Simulation summary

1. a-Sb9As7Se84: r²SCAN+rVV10 (remark: a learned potential made the glass; this method failed its lab check; its conductivities tend to be low) Allen–Feldman thermal conductivity κAF at T = 100 K 0.125 W/m-K, Allen–Feldman thermal conductivity κAF at T = 150 K 0.131 W/m-K, Allen–Feldman thermal conductivity κAF at T = 200 K 0.133 W/m-K, Allen–Feldman thermal conductivity κAF at T = 250 K 0.134 W/m-K, Allen–Feldman thermal conductivity κAF at T = 400 K 0.135 W/m-K, Allen–Feldman thermal conductivity κAF at T = 500 K 0.136 W/m-K
2. a-In20Te80: r²SCAN+rVV10 (remark: a learned potential made the glass; this method failed its lab check; its conductivities tend to be low) Allen–Feldman thermal conductivity κAF at T = 600 K 0.130 W/m-K
3. amorphous 65.9ZnO-13.6Ga2O3-20.5SiO2 (mol%): r²SCAN+rVV10 (remark: a learned potential made the glass; this method failed its lab check; its conductivities tend to be low) Allen–Feldman thermal conductivity κAF at T = 600 K 0.773 W/m-K
4. amorphous 50Al2O3-19.5P2O5-30.5SiO2 (mol%): r²SCAN+rVV10 (remark: a learned potential made the glass; this method failed its lab check; its conductivities tend to be low) Allen–Feldman thermal conductivity κAF at T = 100 K 0.473 W/m-K, Allen–Feldman thermal conductivity κAF at T = 150 K 0.682 W/m-K, Allen–Feldman thermal conductivity κAF at T = 200 K 0.834 W/m-K, Allen–Feldman thermal conductivity κAF at T = 250 K 0.944 W/m-K, Allen–Feldman thermal conductivity κAF at T = 400 K 1.13 W/m-K, Allen–Feldman thermal conductivity κAF at T = 500 K 1.20 W/m-K